Calculated properties

crystal, symmetry, system, functional, remark, result
As2 La1 Zn1, -, "film, in (100) orientation,, about 8 Å thick (on the ordered crystal's own axes), with Mg for the outermost Zn", PBEsol, -, density of states within about 0.2 eV of the Fermi level 0.501 states/eV per atom
Ca1 Co4 Sn6(001) slab, I-42m, 9.3 Å film, r2SCAN, -, surface energy 1.1 J/m2
Bi1 In6 Ni4 Sb1, Amm2, -, r2SCAN, -, density of states within about 0.4 eV of the Fermi level 0.465 states/eV per atom; energy of mixing from Ni2In3Bi and Ni2In3Sb in the Fmm2 structure -1.998 meV/atom
B1 P1 Ta2, P6_3/mmc, "neutral P self-interstitial, 32-atom cell, from the pure elements", r2SCAN, -, formation energy 3.6 eV
Sr3La3Si4, C2, "neutral Sr-on-La antisite (site 1 of 2), 30-atom cell, from the pure elements", r2SCAN+SOC, doubtful: it includes the strain energy of another functional's geometry, formation energy 0.8 eV
Ag4 Au3 Mg2(001) slab, C2/m, 8.1 Å film, r2SCAN+SOC, -, surface energy 1.2 J/m2
Mo1 O2 Rb2 S2(001) slab, C2/c, 4.2 Å film, HSE06, -, surface energy 0.1 J/m2
C1 Hf2 Zn1(10-10) slab, P6_3/mmc, 14.0 Å film, r2SCAN, -, surface energy 2.2 J/m2